DFT results

compound	case	theory	remark	lowest resonant phonon-scattering frequency (sharp or broad, from the scattering phase shifts) [THz]
diamond cubic Si	substitutional Mn (Mn_Si), neutral defect with 3 unpaired electrons	HSE06 (partly with r2SCAN force constants) + T-matrix	not checked against measurements; leaves out scattering by the defect's spin or reorientation; rough, as its electronic state depends on the k-points	1.8